{"formula": "excess fluorine atom in a-Ta36Si14N50", "case": "single cell, lowest-energy site, Ta neighbors at 2.22, 2.35, 2.40 and 2.56 Å", "xc": "r2SCAN", "remark": "a most stable site has a host atom moved to another place, and a lower one may have been missed; a learned potential made the glass", "Bader charge on F [e]": -0.82, "F partial volume (approx.) [Å^3]": 6.1, "maximum host-atom displacement d_max (found for nitrogen) [Å]": 2.55}
{"formula": "AlN (0001) face with adsorbed fluorine (F/top-layer Al atomic ratio = 0.75)", "case": "surface F atom (bonded to Al; level with the adsorbate-free surface's top heavy atom; one of 5 alike) beside intact adsorbed SiCl4, adsorption density 1.00 nm⁻²", "xc": "r2SCAN on r2SCAN+rVV10 geometries", "remark": "the slab has an unscreened polarization field; at best metastable, as a reacted form is lower; a bond of the surface opens", "ground-state QTAIM charge of F [e]": -0.85, "Bader charge on F in the core-hole state, including the charge of the hole [e]": 0.00, "range of initial-state F 1s core-level shifts among like atoms (max − min) [eV]": 0.15}